Computed values

Crystal; Case; Method; Remark; Infrared intensity (per cell, field normal to the surface) [km/mol]
α-cristobalite SiO2(101) surface with 4.9 single silanol groups per nm²; band of the O-H stretch of weakly hydrogen-bonded OH bonded to Si (2 modes per cell) at the reacting site before the step Mo(CO)6 → Mo(CO)5* + CO, 1.6 nm² surface cell; r2SCAN+rVV10; not checked against measurements; 34
bare Si(100), with buckled dimers (p(2×2)); "band of the skeletal bend at N bonded to two C and Hf (mixed with the motion of the slab's own bonds; skeletal bend at Hf bonded to three N and two Si; 2 modes per cell) at the reacting site after the step Hf(NEtMe)4 → Hf(NEtMe)3* + NEtMe*, 1.2 nm² cell"; rev-vdW-DF2; "not checked against measurements; the product may have lower forms"; 2.8